Computed values

## single osmium atom on the (110) face of tantalum
RPBE results
remark: the same calculation in r2SCAN+rVV10 missed its lab check on metal adatoms
energy change on adsorbing an isolated atom on the surface (negative if bound): -7.596 eV

## single Ni adatom on Si(100)-(2×1), with one OH and one H on each dimer, and every OH on the same side of the row
r2SCAN+rVV10 results
remark: this method missed its lab check on metal adatoms; it lies within the top layers, so is no ordinary adatom
energy change on adsorbing an isolated atom on the surface (negative if bound): -4.270 eV